Simulation summary

MnGa14SiAs16 (Cm), (10-1) surface / r2SCAN meta-GGA (remark: may be polar) / surface energy σ 0.74 J/m^2
hafnium silicon telluride (P-3m1) / r2SCAN+D4 / B$_{0}$ 47 GPa
In$_{2}$Pt$_{2}$O$_{7}$ (Fd-3m), (3 3 1) surface / r2SCAN meta-GGA (remark: may be polar) / surface energy σ 1.98 J/m^2
GaBi$_{12}$O$_{20}$ (I23) / r2SCAN meta-GGA / ΔE$_{f}$ -1.31 eV per atom
Hf$_{5}$BSb$_{3}$ (P6$_{3}$/mcm), (10-10) surface / r2SCAN meta-GGA / workfunction 4.09 eV
Al$_{11}$ZnTi$_{4}$ (P4mm) / r2SCAN meta-GGA / B$_{0}$ 115 GPa
La2GeSi3 (Imm2), (112) surface / RPBE / DFT (RPBE) adsorption energy for N* -0.68 eV
Cu$_{3}$NbPo$_{4}$ (P-43m), (3 1 1) surface / r2SCAN meta-GGA (remark: may be polar) / surface energy σ 0.52 J/m^2